Computed values

r2SCAN+D3(BJ) gives orthorhombic ordered HgBr1.25Cl0.25I0.5 (space group No. 42) (remark: doubtful: the cell and its end members may not have kept one structure) a mixing energy relative to Hg2Br3I and Hg2Cl3I in the Pmm2 structure of 1.261 meV atom⁻¹.